DFT results

Crystal, Space group, System, Theory, Remark, γ_surf [J/m^2]
magnesium lead sulfide (MgPb3S4), No. 166, "(10-10) surface plane, 5.8-Å-thick slab", LDA, doubtful: it includes the strain energy of another functional's geometry, 0.7
AlB3P2As2, P3m1, "(11-20) surface, 8.4 Å film", MACE-MPA-0 (machine-learned potential), -, 0.6
Ta-Nb compound TaNb10, No. 12, "(110) surface plane, 9.6-Å-thick slab", PET-MAD-S 1.6 (machine-learned potential), -, 2.6
D1a WNi4(101) surface, -, 11.9-Å-thick slab, MEAM (force field), -, 2.0
La-Y-In compound LaY2In, No. 119, "(100) surface plane, 9.5-Å-thick slab", MACE-MPA-0 (machine-learned potential), -, 0.9
scandium iron germanide (ScFeGe), No. 139, "(100) surface plane, 7.8-Å-thick slab", vdW-DF, doubtful: it includes the strain energy of another functional's geometry, 1.8
Co-Ni-Cu compound Co2Ni3Cu, No. 164, "(0001) surface plane, 6.1-Å-thick slab", r2SCAN+rVV10, doubtful: it includes the strain energy of another functional's geometry, 2.2
Sr2As, I4/mmm, "(100) surface, 11.9 Å film", PET-OMat-S (machine-learned potential), -, 0.3
zirconium nitride (Zr2N), No. 141, "(001) surface plane, 11.9-Å-thick slab", GGA-PBEsol, -, 1.9
Zr-Ir-Rh-Zn compound Zr3IrRh2Zn3, No. 189, "(10-10) surface plane, 18.8-Å-thick slab", vdW-DF3-opt1, doubtful: it includes the strain energy of another functional's geometry, 2.1
calcium lanthanum cobalt phosphide (CaLaCo4P4), No. 123, "(101) surface plane, 10.6-Å-thick slab", vdW-DF-C09, doubtful: it includes the strain energy of another functional's geometry, 1.7
Co-Pt compound Co8Pt3, No. 12, "(100) surface plane, 3.9-Å-thick slab", PET-OMat-S (machine-learned potential), -, 2.4
strontium cadmium antimonide (Sr2CdSb2), No. 36, "(100) surface plane, 4.7-Å-thick slab", HSE06, -, 0.7
MnP-type WP(010) surface, -, 6.5-Å-thick slab, r2SCAN+SOC, doubtful: it includes the strain energy of another functional's geometry, 2.1
magnesium tin cobalt fluoride (MgSnCoF6), No. 149, "(11-20) surface plane, 10.6-Å-thick slab", r2SCAN+rVV10, doubtful: it includes the strain energy of another functional's geometry, 0.5
fluorite PaO2(111) surface, -, 12.5-Å-thick slab, r2SCAN+D4, -, 1.3
indium manganese nickel oxide (In2MnNiO6), No. 14, "(010) surface plane, 5.3-Å-thick slab", r²SCAN, -, 1.5
FePd3, I4/mmm, "(100) surface, 3.8 Å film", MEAM (force field), -, 1.9
strontium sulfide (Sr4S3), No. 166, "(10-11) surface plane, 10.9-Å-thick slab", r²SCAN, -, 0.9
Ba4SiGe(11-20) surface, No. 166, 11.1-Å-thick slab, r²SCAN, -, 0.5
V2NbTa2C5, I4/mmm, "(110) surface, 8.7 Å film", optB88-vdW, doubtful: it includes the strain energy of another functional's geometry, 1.6
CaRuAsF(100) surface, No. 129, 8.1-Å-thick slab, PET-MAD-S 1.6 (machine-learned potential), -, 1.3
BaSiO3, P212121, "(001) surface, 18.7 Å film", SCAN+rVV10, doubtful: it includes the strain energy of another functional's geometry, 0.6
Ni-Cu-In compound Ni3Cu5In4, No. 164, "(10-10) surface plane, 7.4-Å-thick slab", r²SCAN, -, 1.2
Zr-Au-Ag compound Zr6AuAg, No. 139, "(100) surface plane, 11.2-Å-thick slab", PET-OMat-S (machine-learned potential), -, 1.5
hafnium chromium phosphide (HfCrP), No. 62, "(001) surface plane, 11.2-Å-thick slab", PBEsol+SOC, -, 2.4
Ca2PF, Pmmn, "(010) surface, 10.6 Å film", HSE06, doubtful: it includes the strain energy of another functional's geometry, 0.8
titanium ruthenium nickel germanide (Ti2RuNiGe2), No. 31, "(110) surface plane, 9.7-Å-thick slab", PET-OMat-S (machine-learned potential), -, 1.8
lanthanum platinum germanide (LaPtGe2), No. 63, "(001) surface plane, 4.4-Å-thick slab", r²SCAN, -, 1.1
Ti-Pt-In-Bi compound Ti2Pt2InBi, No. 122, "(110) surface plane, 6.6-Å-thick slab", r²SCAN, -, 1.6
In6PSb5(100) surface, No. 5, 13.6-Å-thick slab, HSE06, doubtful: it includes the strain energy of another functional's geometry, 0.4
Rh-Co compound Rh4Co, No. 87, "(110) surface plane, 4.2-Å-thick slab", r2SCAN+rVV10, doubtful: it includes the strain energy of another functional's geometry, 2.9